Computed values

rev-vdW-DF2 run on single Cl adatom on clean TiN(100) (remark: not checked against measurements; the program warned about an electronic state) finished: adsorption energy referenced to the isolated gas-phase atom (negative if bound) = -3.937 eV
r²SCAN+rVV10 run on non-polar orthorhombic (Pbcn) ZrO2 with Sn on 25% of the cation sites, stress-free, one quasi-random Zr24Sn8O64 cell finished: volume per cation site = 36.51 Å3
PBE0-D3(BJ)/SMD//B3LYP-D4 run on the aqueous cleavage of the Ge-Si bond of GeHF2-SiH3 (a cluster model of SiGe) by OH⁻, 3 further explicit waters, etchant at 1 mol/L, associative path (remark: this method missed its lab check; the change with temperature is unreliable; rough, as its top isn't a saddle; ωB97M-V's barriers for Ge and SiGe are far above those from measured etch rates) finished: log10 of the reaction rate per bond in 1/s from the Eyring equation at 80 °C with 1 M etchant = -5.7
RPBE run on Al-doped Σ13 (320)[001] symmetric tilt grain boundary in fcc Cu, solute concentration at the boundary of 1 atom/0.69 nm² (remark: the same calculation in r2SCAN missed its lab check) finished: energy change on moving the solute from a substitutional site in bulk Cu to the most stable segregation site = -0.12 eV
ωB97M(2)//PBE0-D3(BJ) run on gas-phase reaction SiH2(NHtBu)2 + H2O → SiH(NHtBu)2(OH) + H2 (remark: not checked against measurements; the barrier from the reactants' complex may be much higher) finished: one-step enthalpic barrier at 298 K, measured from the isolated reactants = 124.2 kJ mol⁻¹
scalar-relativistic r²SCAN run on an isolated pair of neutral Br and Hf atoms, lowest electronic state found, the interaction energy over the bare nuclei's repulsion (remark: not checked against measurements) finished: screening function φ(0.8 Å) = 0.0113, screening function φ(0.9 Å) = 0.00788, screening function φ(1 Å) = 0.00556
ωB97M-V//r²SCAN+rVV10 run on hydroxylated monoclinic HfO2(-111), with 2.3 terminal OH and 2.3 bridging OH per nm², reaction O-H* + SiPh(OMe)3 → O-SiPh(OMe)2* + MeOH (first ligand exchange), 1.31 nm² cell (remark: r2SCAN+rVV10 missed its lab check on barriers; a higher saddle may lie on the way; the saddle covers only a later part of the step) finished: activation barrier from the start of the path = 0.77 eV, transition-state energy relative to the separated reactants = -1.76 eV, reverse reaction barrier relative to the adsorbed product state = 1.64 eV, overall energy barrier including desorption (largest rise from any state to a later one) = 1.21 eV
optB88-vdW//rev-vdW-DF2 run on reaction Cu(cyclo[CH2CH2CHCHCH2CHCHCH])* → Cu* + cyclo[CH2CH2CHCHCH2CHCHCH]* on Al-terminated θ-CuAl2(001) (remark: the same calculation in rev-vdW-DF2 missed its lab check; the saddle has no imaginary mode on a rigid slab; the surface itself rearranges) finished: activation barrier relative to the adsorbed reactant = 0.43 eV
rev-vdW-DF2 run on reaction Si3H8* + Br* → SiH3SiH2SiH2* + HBr* on Si-terminated ZrSi2(021) (axes c < a < b) (remark: this method missed its lab check; a pose with a barely broken bond is lower) finished: activation barrier with respect to the separately adsorbed reactants = 1.79 eV
HSE06 (partly with r²SCAN force constants) + T-matrix and Boltzmann transport run on β-Si3N4, As_{Si} defect, charge +1, defect conc. 1E20 cm-3, w/o free-carrier scattering (remark: the same calculation in r2SCAN missed its lab check on dopants that give free carriers; the defect's scattering is probably a little low; this method makes the pure crystal's conductivity far too high) finished: 300 K lattice thermal conductivity k⊥c = 89.3 W/(m K), lattice thermal conductivity along the c axis at 300 K = 168 W/(m K)
scalar-relativistic CCSD(T) run on an isolated pair of neutral O and Os atoms, lowest electronic state found, classical scattering by the repulsive part of the potential, by centre-of-mass energy (remark: not checked against measurements) finished: momentum-transfer cross section at 100 eV = 2.70 Å², momentum-transfer cross section at 300 eV = 1.73 Å², momentum-transfer cross section at 1000 eV = 0.931 Å², momentum-transfer cross section at 3000 eV = 0.455 Å²
r²SCAN+rVV10//rev-vdW-DF2 run on the reaction N2H4* + Cl* → NH2NH* + HCl* on Ir(111) (remark: not checked against measurements) finished: reaction energy with each species adsorbed separately = 0.95 eV
r²SCAN+rVV10 run on freestanding ZrO2 membrane with (010) faces and 2 cation layers, derived from the centrosymmetric Pbcn polymorph, hkl relative to a 5.0 Å × 5.6 Å × 5.2 Å cell, unpassivated (remark: not checked against measurements; the Pbcn crystal isn't quite a minimum; the film left that phase as it relaxed, and what it became depends on the search) finished: surface excess energy per unit area relative to the parent crystal, averaged over both sides = 1.430 J m-2, relative energy ΔE referenced to monoclinic P21/c bulk = 1305.6 meV per cation, vacuum-level difference ΔE_vac between the two sides (absolute value) = 0.00 eV
r²SCAN + T-matrix and Boltzmann transport run on zincblende BP, F_{P} defect, charge-neutral defect, F displaced from the lattice site after relaxation (remark: this method missed its lab check) finished: lattice thermal conductivity at 300 K for a defect concentration of 1 × 10¹⁷ cm⁻³ = 469 W/(m K), 300 K lattice thermal conductivity at a defect density of 1E18 cm-3 = 440 W/(m K), 300 K lattice thermal conductivity at a defect density of 1E19 cm-3 = 322 W/(m K), κph (T = 300 K, N_def = 1 × 10²⁰ cm⁻³) = 139 W/(m K), phonon thermal conductivity at 300 K and a defect density of 1 × 10²¹ cm⁻³ = 47.5 W/(m K)
a collision-limit estimate on ωB97M(2)//PBE0-D3(BJ) run on gas-phase reaction GaBr3(AsH3) → GaBr3 + AsH3 (remark: not checked against measurements) finished: log₁₀ of the upper-bound high-pressure-limit rate coefficient in s⁻¹ at 200 °C = 11.7, log₁₀ of the upper-bound high-pressure-limit rate coefficient in s⁻¹ at 300 °C = 12.7
HSE06 run on O vacancy in TaN(001)/m-HfO2(001)/TaN(001), within the monoclinic HfO2 layer, d = 8.9 Å from the electrode's outermost plane, interface 2, 3 Hf neighbours, 7.5×10¹³ cm^-2 (remark: one site in one model; unstable Bader basins) finished: number of electrons transferred from the defect to the electrode (Bader) = 0.00
HSE06 run on SiO2/Si0.75Ge0.25(001) stack with the Si0.75Ge0.25 coherently strained to silicon, Ge atom (bonded to 2 Si at 2.43 to 2.45 Å and 1 Ge at 2.50 Å; 1.8 Å from the defect's centre; 5.9 Å into the Si0.75Ge0.25 from the interface) at a Si vacancy (charge -2; 4.8 Å into the Si0.75Ge0.25 from the interface) in a stack (remark: one small model of the interface; the alloy is an ordered stand-in) finished: q_Ge (IAO, ground state) = -0.23 e
a collision-limit estimate on r²SCAN-D4//PBE0-D3(BJ) run on gas-phase reaction Ge(NH2)(NMe2)3 → Ge(NMe2)3 + NH2 (remark: not checked against measurements) finished: log₁₀ of the upper-bound high-pressure-limit rate coefficient in s⁻¹ at 200 °C = -16.4, log₁₀ of the upper-bound high-pressure-limit rate coefficient in s⁻¹ at 300 °C = -10.3, log₁₀ of the upper-bound high-pressure-limit rate coefficient in s⁻¹ at 400 °C = -6.0
PBEsol run on rutile TiO2 with 2 Al for Ti and 1 O vacancy in 8 formula units, lowest arrangement found, (110) film strained 50% of the way to the lattice of IrO2, space group Cm (remark: not checked against measurements) finished: lowest optical phonon frequency ω(Γ) for the 23-atom cell with no LO-TO correction = 59 cm-1, highest Γ-point optical phonon frequency (23-atom cell, without LO-TO splitting) = 841 cm-1
r²SCAN run on amorphous InGaZnO_x (In/Ga/Zn molar ratio 2/1/1), O atom (bonded to 2 In and 1 Zn; 3.59 Å from the defect) at interstitial H (charge +1; as a hydroxyl; nearest metals Zn at 2.3 Å, Ga at 2.4 Å, Zn at 2.9 Å, Zn at 3.0 Å and In at 3.0 Å) (remark: not checked against measurements; a learned potential made the glass; the structure isn't a minimum in HSE06; without the cell's charged background, about 0.2 eV higher per unit of positive charge; with the core hole its sign may differ) finished: O 1s binding energy shift without final-state effects, relative to the O average in the defect-free film = -0.46 eV, initial-state O 1s core-level shift (CLS) from the same atom's binding energy in the pristine structure = 0.02 eV
r²SCAN run on an interstitial O2 molecule in amorphous In-Zn oxide (In:Zn = 1:3), at a site beside a void where it rests at charge 0 as a triplet O2 molecule, with O bonded to Zn at 2.36 Å, and O bonded to Zn at 2.31 Å, Fermi level at the conduction band minimum, against O2 gas (remark: a learned potential made the glass; not checked against measurements, and a related check on crystals missed; without dispersion; one site in one model; includes a lasting rearrangement of the glass) finished: formation energy in charge state 0 = 1.86 eV
r²SCAN+rVV10 run on amorphous SiO2 with 4.1 OH per nm², reaction O-H* + Zr(NMe2)4 → O-Zr(NMe2)3* + HNMe2 (Zr(NMe2)4 = tetrakis(dimethylamido)zirconium) at a full inhibitor layer of (dimethylamino)trimethylsilane (bound by SiMe3(NMe2) + H* → SiC3H9* + C2H7N; 2.8 per nm²), less one molecule per cell,, 1.45 nm² cell (remark: not checked against measurements; one patch of a glass that a learned potential made; the slab has a lower form) finished: ΔE, separated reactants → adsorbed products = -1.85 eV, reaction energy to the fully separated products, referenced to the separated reactants = -0.97 eV
ωB97M-V//r²SCAN+rVV10 with a CCSD(T) cluster correction run on Cl-covered Si0.75Ge0.25(001)-2×1, strained to the lattice of Si (−1.0%), reaction SiH4(g) + Cl* → H* + SiH3Cl(g) (exchange with a surface group; the two bonds swap partners) at a surface Si atom, 2.36 nm² cell (remark: not checked against measurements; includes a rearrangement after desorption; one random arrangement of the alloy) finished: overall energy barrier including desorption (largest rise from any state to a later one) = 1.70 eV
optB88-vdW//rev-vdW-DF2 run on the reaction CH3NHCCH* → CH3NCCH* + H* on Al/Co-terminated CoAl(110) (remark: the same calculation in rev-vdW-DF2 missed its lab check) finished: activation barrier relative to the adsorbed reactant = 0.85 eV, transition-state energy referenced to the vapor-phase reactant = -2.33 eV